When Er2TiS5 (erbium titanium sulfide) (P21/m) is calculated with r²SCAN+rVV10, the volume is 21 Å³ per atom.

When Ba2MnF7 (C2/m) is calculated with r²SCAN+U, the magnetic moment is 0.0 μB per atom.

We ran DFT-r2SCAN on SbO2F (P21/c) and found that its density is 5.73 g/cm³, its signed distance to the hull of all other phases (positive above) is -17 meV per atom and its atomisation energy per atom is 4.00 eV/atom.

When Ba2Co2O5 (I41/amd) is calculated with DFT-r2SCAN, the formation energy per atom is -1.9 eV/atom.